When the reaction O-H* + AlMe3 → O-AlMe2* + CH4 (first ligand exchange) on TiN(111) with a complete O monolayer in place of the next N and H on 33% of the O sites (in-plane supercell area 0.93 nm²) is calculated with r²SCAN+rVV10 (remark: not checked against measurements), the energy of adsorption before reaction, with negative values for bound states is -1.70 eV, the reaction energy ΔE, separated reactants → separated products is -2.04 eV, the reaction energy at the most stable site found, from separated reactants to separated products is -2.47 eV, the energy of the adsorbed products relative to the separated reactants, before desorption is -2.25 eV and the energy of desorption of the gaseous product is 0.21 eV.
We ran PBEsol + harmonic transition-state theory on rescaled r²SCAN geometries and vibrations on Br migration by the interstitial mechanism in Pt (Fm-3m) (under 1 bar each of HBr and H2, as if the solution stayed dilute and no compound formed) (remark: not checked against measurements; run without spin, though r2SCAN would give the crystal moments; the small cell strains the interstitial, raising its energy; the small cell strains the saddle, raising its energy) and found that its base-10 logarithm of the permeability in atoms per meter per second at 100 °C is -90.6, its base-10 logarithm of the permeability in atoms per meter per second at 400 °C is -42.6 and its base-10 logarithm of the permeability in atoms per meter per second at 800 °C is -20.3.
When N₂ on the (111) face of fluorinated bixbyite Y₂O₃ with 3.1 bridging F/nm² (intact molecule, surface coverage 0.52 nm^-2) is calculated with rev-vdW-DF2//r²SCAN+rVV10 (remark: not checked against measurements), the ΔE_ads (negative means binding) is -0.27 eV.
When the homogeneous gas-phase protolytic reaction between NbCl₅ and CH₃CH₂OH producing Nb(CH₃CH₂O)Cl₄ and HCl is calculated with r²SCAN-D4//ωB97X-D3(BJ) (remark: the same calculation in ωB97M-V missed its lab check on activation energies), the singlet TS enthalpy relative to isolated reactants (T = 298 K) is -20.4 kJ mol⁻¹.
When a (-201)-oriented freestanding β-Ga₂O₃ (C2/m) film 6 cation layers thick (Miller-indexed on a 12.2 × 3.0 × 5.8 Å cell, 2×1 surface supercell, 1 × (1 O → 2 Cl) on each face per 45 Å² cell) is calculated with r²SCAN+rVV10 (remark: not checked against measurements; the k-mesh can miss a band edge), the E_vac − E_VBM averaged over both surfaces is 8.54 eV, the E_vac − E_CBM averaged over both faces is 5.61 eV and the calculated E_gap (counting any surface states) is 2.94 eV.
We ran r²SCAN on HSE06 geometries on Os on Ti's site in rutile TiO2 (P42/mnm) (charge -1, spin 1/2, about C2h symmetry, nucleus: Ti with 6 O at 1.87 to 2.05 Å, 2.84 Å from the atom with the most spin, mean of 2 alike) (remark: not checked against measurements) and found that its ⁴⁷Ti QCC is 11.7 MHz.
We ran r²SCAN+rVV10//rev-vdW-DF2 on the splitting of Al(CH₃)₃Cl* into Al(CH₃)₂Cl* and CH₃* on the Ni₂Al₃(10-11) surface with aluminum as the outermost layer (remark: the same calculation in rev-vdW-DF2 missed its lab check; no saddle, as the path falls straight to the products) and found that its barrier along the proposed path, relative to the adsorbed reactant is 0.00 eV.
We ran LAK on r²SCAN geometries on a Ga atom (bonded to 4 O; 3.76 Å from the defect) at an O vacancy holding one H (charge -1; as H on metal; the missing O was bonded to 2 In and 2 Ga; nearest metals Ga at 1.6 Å, In at 2.1 Å, Ga at 2.2 Å, In at 2.8 Å and Zn at 3.4 Å) in amorphous indium gallium zinc oxide with an atomic ratio of In:Ga:Zn = 3:2:1 (remark: such values missed their lab check; a learned potential made the glass; it may ionize in a larger cell; metals trap two of the electrons, and in HSE06 such forms are almost never as stable as charge +1) and found that its NQCC C_Q for Ga-71 is 16.4 MHz.
When the transition state in the aqueous cleavage of the Si-H bond of Si(SiH3)3-H (a cluster model of silicon) by water (no further explicit waters, etchant at 1 mol/L, direct path with no adduct; at this point: Si-O forms, Si-H breaks and H transfer) is calculated with B3LYP-D4/C-PCM, the interatomic distance r(Si-H) for the bond to the departing group is 1.916 Å, the imaginary frequency magnitude is 1255 1/cm, the Si-O distance (forming bond) is 1.857 Å and the entering group–reaction centre–leaving group angle is 68 °.
When monoclinic (P21/c) Hf0.75Zr0.25O2 with Sr on 6.25% of the cation sites and compensating vacancies on 3.12% of the O sites (stress-free, one quasi-random Hf23Zr7Sr2O62 cell) is calculated with HSE06 on r²SCAN+rVV10 geometries (remark: not checked against measurements), the ΔE vs. Pca2_1 is -42.2 meV per formula unit.
When the reaction AlH3(N(CH3)3)* → AlH2(N(CH3)3)* + H* on Al-terminated γ-TiAl(110) precovered with 8.8 Cl per nm² (1.37 nm² cell) is calculated with RPBE//rev-vdW-DF2 (remark: the layer has a lower arrangement that the search missed; the surface itself rearranges; counts from the reactant's rearranged layer; the search may have missed a lower arrangement of the layer; may include a further rebuilding of the surface; the layer is metastable; no saddle, as the path falls straight to the products), the energy of the highest point on the proposed path relative to the gas-phase reactant is -0.33 eV.
We ran PBEsol on r²SCAN geometries on Re on W's site in amorphous Ni55W45 (mean over sites) (remark: the same calculation in r2SCAN missed its lab check; a learned potential made the glass; only 1 site gave a value; sites were chosen for an easy hop of the host's atom) and found that its vacancy-mechanism activation energy referenced to W self-diffusion, ΔEm − Eb with Eb positive for attraction is 0.13 eV.
We ran r²SCAN+rVV10//rev-vdW-DF2 on the reaction Ni(Me-amd)2* → Ni(CH3NC(CH3)NCH2)(Me-amd)* + H* on Ni(111) (Me-amd: N,N'-dimethylacetamidinate) (remark: the same calculation in rev-vdW-DF2 missed its lab check) and found that its ETS − EIS, with the adsorbed reactant as initial state is 0.65 eV and its ETS relative to the gas-phase reactant is -3.16 eV.
When a Si atom (in F2Si; bonded to 2 F, and to Cl and Si of the surface) of reacted SiF2 (turned into ClF2Si (with Cl from the slab, on Si)) on Cl/Si(100)-(2×1) (1 ML, one Cl per dimer atom) (surface coverage 0.85 nm⁻²) is calculated with HSE06 ΔSCF on r²SCAN+rVV10 geometries (remark: its lab check passed, but had no case like this; other products may be lower), the EB(Si 2p3/2) (adsorbate-free surface E_vac = 0, calibrated to one experimental line) is 108.19 eV and the ΔBE(Si 2p3/2) vs. the substrate peak is 3.12 eV.
We ran RPBE//rev-vdW-DF2 on the bond scission step Si₂H₆* → SiH₃SiH₂* + H* on the Ni/Si-terminated (111) facet of NiSi at an initial coverage of 6.9 Cl* per nm² (slab cell with a surface area of 1.16 nm²) (remark: the surface itself rearranges; the reactant is unbound in this method, so this means little) and found that its ETS − EIS, with the adsorbed reactant as initial state is 0.31 eV.
We ran TASK on a near-interface Ga vacancy, Si₃N₄ on the polar faces of Al₀.₂₅Ga₀.₇₅N (d = 5.8 Å from interface 1 on the Al₀.₂₅Ga₀.₇₅N side, metal-polar Al₀.₂₅Ga₀.₇₅N (0001) contacting Si₃N₄, 4×N coordination) (remark: one site in one model; the defect moves or rebonds away from this site; the same calculation in HSE06 missed its lab check) and found that its Hubbard U of the defect level, U_eff, with q = +3 as the middle charge state is 0.77 eV.